Calculated properties

At the DFT-r2SCAN level, the Cu2MgZr2 (111) surface in P4/mbm, No. 127 shows a surface energy per unit area of 1.71 J m⁻².
According to DFT-r2SCAN, In8Ga6AlMoF32 in P2/m has a calculated band-gap energy of 2.13 eV.
At the DFT-r2SCAN level, FeMnO4Y in C2/m, No. 12 shows a net magnetic moment μ of 0.00 μB per atom.
At the DFT-PBEsol level, the (331) surface of Ti3Ir2AlO in Fd-3m shows a surface energy per unit area of 2.40 J m⁻².
At the DFT-r2SCAN level, CuPd2 in I4/mmm, No. 139 shows a heat of formation of -0.08 eV atom⁻¹.
According to r2SCAN+rVV10, LiSn2Te3 in P4/mmm, No. 123 has a density of 5.98 g cm⁻³, an energy above the convex hull of competing phases of 48 meV per atom, a cohesive energy E_c of 3.12 eV atom⁻¹ and an electronic DOS g(E_F) of 0.46 per eV per atom.
According to r2SCAN+U, CrF6K2Li in Fm-3m, No. 225 has a weighted surface energy of the Wulff shape of 0.50 J m⁻², a dominant facet family's share of the equilibrium crystal shape (ECS) area of 58 %, a flatness of the Wulff construction of 1, a degree of elongation of the equilibrium particle shape of 1, a Wadell sphericity of the Wulff polyhedron of 0.94 and an energy of formation for a particle 5 nanometres in size of -3.132 eV atom⁻¹.
According to DFT-r2SCAN, Al2GeMgN4 in P2_1, No. 4 has a net magnetic moment μ of 0.00 μB per atom.
At the r2SCAN+rVV10 level, CuLi2Mg2Rb3S5TeZn in Imm2, No. 44 shows a bulk modulus K of 32 GPa.
According to DFT-r2SCAN, H_i in C8Nb6Sc3 in P-31m, No. 162 has an interstitial hydrogen binding energy of 1.37 eV, a volume change on inserting one H atom of -0.6 Å^3 and a change in total magnetic moment of the cell on adding one H atom of 0.00 μ_B.
At the band alignment (HSE06, as a correction to r2SCAN+rVV10) level, the ordered W0.5Mo0.5S2 (100) surface in Pmma, No. 51 (against: TiO2) shows a CBO with respect to rutile TiO2 (HSE06, lowest-energy surface) of 0.74 eV, a VBO relative to rutile TiO2 (HSE06, positive for a VBM below that of the rutile) of -2.71 eV and a limiting carrier injection barrier from rutile TiO2 (HSE06) of -2.71 eV.
According to DFT-r2SCAN, AgIrO3 in P-1, No. 2 has a max. atomic moment of 0.57 μ_B, a magnetisation μ_0M of 0.00 T, an absolute DOS spin polarization at E_F of 0.00 % and a ferromagnetic stabilization energy relative to the lowest competing magnetic order of -14 meV per magnetic atom.